DFT results

r2SCAN molecular dynamics gives a knocked-on antimony atom in cubic aluminium antimonide (F-43m) (T = 0 K, 144 atoms, CN = 4 (Al), initial velocity along [0.32 -0.48 1], 26° off the PKA→bonded neighbor vector, impact parameter b = 1.2 Å to Al 2.4 Å ahead) (remark: not checked against measurements) a minimum recoil energy to leave any persistent lattice defect of 13.7 eV and a displacement threshold Td for generating any Frenkel pair of 13.7 eV.